Computed values

Formula & Symmetry & Case & Method & Remark & Result & expt. \\
\hline
HfN2Sc2 & R-3m, No. 166 & - & BEEF-vdW & - & lowest Γ-point phonon frequency excluding acoustic modes (imaginary reported as negative) 154.1 cm⁻¹ & - \\
2H-Se2Ta & - & - & r2SCAN+D3(BJ) & - & lowest Γ-point phonon frequency excluding acoustic modes (imaginary reported as negative) 17.69 cm⁻¹ & - \\
In2Ge2ScGaSe6 & C2 & - & DFT-HSE06 & - & lowest Γ-point phonon frequency excluding acoustic modes (imaginary reported as negative) -104.2 cm⁻¹ & - \\
Sb4Se3 & R-3m, No. 166 & - & rev-vdW-DF2 & - & lowest Γ-point phonon frequency excluding acoustic modes (imaginary reported as negative) 31.96 cm⁻¹ & - \\
Ag2MgSr3 & P4/mmm, No. 123 & - & DFT-HSE06 & - & lowest Γ-point phonon frequency excluding acoustic modes (imaginary reported as negative) 45.78 cm⁻¹ & - \\
GeSe3Sn2 & P3m1, No. 156 & - & MACE-MPA-0 (machine-learned potential) & doubtful & lowest Γ-point phonon frequency excluding acoustic modes (imaginary reported as negative) 25.45 cm⁻¹ & - \\
Mg3ZnSi2O8 & P-3m1 & - & DFT-PBEsol & - & lowest Γ-point phonon frequency excluding acoustic modes (imaginary reported as negative) 128.1 cm⁻¹; average ε∞ 3.139; average κL at 300 K 4.123 W/mK; κph(300 K) perpendicular to the c axis 3.004 W/mK; lattice contribution to the c-axis thermal conductivity at 300 K 6.362 W/mK; lattice thermal conductivity (κxx + κyy + κzz)/3 at 300 K with one isotope per element 4.194 W/mK & - \\
S2Se3Zn5 & Imm2, No. 44 & - & DFT-r2SCAN & - & lowest Γ-point phonon frequency excluding acoustic modes (imaginary reported as negative) 56.44 cm⁻¹; average κL at 300 K 15.99 W/mK; lattice thermal conductivity (κxx + κyy + κzz)/3 at 300 K with one isotope per element 16.71 W/mK & - \\
Sc2Si2Zn & P4/mbm, No. 127 & - & MACE-MPA-0 (machine-learned potential) & - & lowest Γ-point phonon frequency excluding acoustic modes (imaginary reported as negative) 81.63 cm⁻¹ & - \\
Al2STe2 & Imm2, No. 44 & - & WC & - & lowest Γ-point phonon frequency excluding acoustic modes (imaginary reported as negative) 69.67 cm⁻¹ & - \\
MoSi2-type PdTi2 & - & -0.75% strain applied along the [100] axis & DFT (LDA) & - & lowest Γ-point phonon frequency excluding acoustic modes (imaginary reported as negative) 160.3 cm⁻¹ & - \\
CoF6Mn & R-3, No. 148 & - & PET-OMat-S (machine-learned potential) & not the ground state & lowest Γ-point phonon frequency excluding acoustic modes (imaginary reported as negative) 113.4 cm⁻¹ & - \\
A-type Y2O3 & P-3m1 & +5.4% shear strain between [0001] and [11-20] & DFT-r2SCAN & - & lowest Γ-point phonon frequency excluding acoustic modes (imaginary reported as negative) 138.7 cm⁻¹; average ε∞ 4.115; orientationally averaged refractive index in the long-wavelength limit 2.028 & unstrained Y2O3 (Ia-3): electronic permittivity = 3.64, refractive index = 1.87 (at 5000 nm) \\
Br6RuZr & P31m, No. 157 & - & rVV10 & - & lowest Γ-point phonon frequency excluding acoustic modes (imaginary reported as negative) 47.89 cm⁻¹ & - \\
SeTeZn2 & R3m, No. 160 & - & DFT-r2SCAN & - & lowest Γ-point phonon frequency excluding acoustic modes (imaginary reported as negative) 37.50 cm⁻¹ & - \\
PdSe2Br2Cl4 & P-1 & at 6 GPa & HSE06+D3 & doubtful: the cells may differ in a second way, such as a distortion that only some of them made, so their differences needn't come from the stated change & lowest Γ-point phonon frequency excluding acoustic modes (imaginary reported as negative) 59.17 cm⁻¹ & - \\